Calculated properties

CaNb2N4 (space group Cmcm, orthorhombic)
functional: r2SCAN
conduction-band effective mass along a: 0.39 m_0
electron effective mass me* along the c direction: 0.84 m_0
electron m* (∥ b): 0.90 m_0

Zn2Ti3O8 (space group C2/m, monoclinic)
functional: r2SCAN
electron m* (∥ b): 1.1 m_0
electron effective mass at 11° from the a axis: 1.5 m_0
electron m* at 11° relative to the a–b plane normal: 4.7 m_0

Na3Ce2InS6 (space group C2/m)
functional: r2SCAN
electron effective mass at 3° from the a axis: 0.52 m_0
electron m* (∥ b): 0.60 m_0
electron m* at 3° relative to the a–b plane normal: 2.9 m_0

SrGeSe2 (space group Pmc2_1, orthorhombic)
functional: r²SCAN+rVV10
electron m* (∥ b): 0.26 m_0
conduction-band effective mass along a: 0.43 m_0
electron effective mass me* along the c direction: 0.46 m_0

BaLaCl5 (space group C2/c, monoclinic)
functional: r²SCAN+rVV10
me* (2° from [10−1]): 42 m_0

C4O2SCl4 (space group C2/c, monoclinic)
functional: r²SCAN+rVV10
electron effective mass in a direction tilted 6 degrees from the c axis: 3.2 m_0
electron m* (∥ b): 7.5 m_0
effective mass of conduction electrons along a direction inclined 6° to the reciprocal lattice vector a*: 9.3 m_0

Cs4FeO4 (space group P21/c)
functional: r²SCAN+U
electron m* (∥ b): 13 m_0
electron effective mass me* along the c direction: 44 m_0

RbAgPaTe3 (space group P2_1/m, monoclinic)
functional: r²SCAN+rVV10
electron m* (∥ b): 13 m_0
electron effective mass at 4° from the a axis: 21 m_0

CaPuGe2O7 (space group C2, monoclinic)
functional: r2SCAN
electron effective mass in a direction tilted 23 degrees from the c axis: 31 m_0
electron m* (∥ b): 47 m_0

BaAuSbSe3 (space group P2_1/m, monoclinic)
functional: r²SCAN+rVV10
electron m* (∥ b): 0.15 m_0
electron effective mass at 2° from the a axis: 0.43 m_0
electron m* at 2° relative to the a–b plane normal: 6.1 m_0

Gd2CuO4 (space group Cmce, orthorhombic)
functional: r2SCAN
electron m* (∥ b): 0.75 m_0
electron effective mass me* along the c direction: 0.75 m_0

K3Sc3TcO8 (space group R-3m, rhombohedral)
functional: r2SCAN
electron eff. mass (ab plane): 3.7 m_0
electron effective mass me* along the c direction: 6.0 m_0

Li2PdF5 (space group Cmcm, orthorhombic)
functional: r2SCAN
electron effective mass me* along the c direction: 1.6 m_0
electron m* (∥ b): 3.8 m_0
conduction-band effective mass along a: 18 m_0

BaCu4TiO(PO4)4 (space group P42_12, tetragonal)
functional: r2SCAN
electron eff. mass (ab plane): 6.8 m_0
electron effective mass me* along the c direction: 48 m_0

CaMgAsBr (space group R-3m, rhombohedral)
functional: r²SCAN+rVV10
electron eff. mass (ab plane): 0.33 m_0
electron effective mass me* along the c direction: 1.9 m_0

C8H16CuN2O5 (space group Pmmn, orthorhombic)
functional: r²SCAN+rVV10
electron m* (∥ b): 13 m_0

Ba3SrRe2O9 (space group P6_3/m, hexagonal)
functional: r2SCAN
electron eff. mass (ab plane): 9.2 m_0
electron effective mass me* along the c direction: 2.6 m_0

SrV3(BO3)4 (space group P1, triclinic)
functional: r²SCAN+U
me* (3° from [1−10]): 17 m_0
me* (12° from [11−1]): 20 m_0
effective electron mass m*e (∥ [111]): 41 m_0

BaYAlSe4 (space group P2_1/m, monoclinic)
functional: r²SCAN+rVV10
me* (5° from [10−1]): 0.48 m_0
electron m* (∥ b): 0.59 m_0
me* (10° from [101]): 0.84 m_0

kyawthuite (BiSbO4)
functional: r2SCAN
effective electron mass along c*: 0.50 m_0
conduction-band effective mass along a: 0.59 m_0
electron m* (∥ b): 0.71 m_0

K4ZnP2 (space group R-3m, rhombohedral)
functional: r²SCAN+rVV10
electron eff. mass (ab plane): 0.32 m_0
electron effective mass me* along the c direction: 0.27 m_0

BaYCuSe3 (space group P2_1/m, monoclinic)
functional: r²SCAN+rVV10
electron m* (∥ b): 0.29 m_0
conduction-band effective mass along a: 0.43 m_0
effective electron mass along c*: 41 m_0

LiYb4AuO8 (space group Cmmm, orthorhombic)
functional: r2SCAN
conduction-band effective mass along a: 17 m_0
electron effective mass me* along the c direction: 21 m_0

FrSc(CO3)2 (space group C2/c, monoclinic)
functional: r2SCAN
electron m* (∥ b): 0.85 m_0
electron effective mass at 11° from the a axis: 0.91 m_0
electron m* at 11° relative to the a–b plane normal: 2.1 m_0

MgZnPbAs2 (space group P3m1, trigonal)
functional: r2SCAN
electron eff. mass (ab plane): 0.36 m_0
electron effective mass me* along the c direction: 0.11 m_0

LiPb2BiO4 (space group Pmmn, orthorhombic)
functional: r²SCAN+rVV10
electron m* (∥ b): 0.39 m_0
electron effective mass me* along the c direction: 0.72 m_0
conduction-band effective mass along a: 1.3 m_0

C14H9ClN4O2 (space group P2_1, monoclinic)
functional: r²SCAN+rVV10
electron m* (∥ b): 8.2 m_0

C14H10N4O6S (space group P-1, triclinic)
functional: r²SCAN+rVV10
me* (5° from [011]): 4.9 m_0
effective mass of conduction electrons along a direction inclined 8° to the reciprocal lattice vector a*: 11 m_0
me* (18° from [01−1]): 22 m_0

Ba2TaN3 (space group Cmcm, orthorhombic)
functional: r2SCAN
conduction-band effective mass along a: 0.55 m_0
electron effective mass me* along the c direction: 0.70 m_0
electron m* (∥ b): 0.88 m_0

Cs2Br5Cl12 (space group C2/m, monoclinic)
functional: r²SCAN+rVV10
effective mass of conduction electrons along a direction inclined 18° to the reciprocal lattice vector a*: 3.0 m_0
electron effective mass in a direction tilted 18 degrees from the c axis: 22 m_0

HgGa2TeS3 (space group P1, triclinic)
functional: r²SCAN+rVV10
me* (9° from [1−10]): 0.16 m_0
me* (7° from [11−1]): 0.19 m_0
me* (17° from [111]): 0.29 m_0

KTl2LuF6 (space group I4/m, tetragonal)
functional: r2SCAN
electron eff. mass (ab plane): 0.46 m_0
electron effective mass me* along the c direction: 0.99 m_0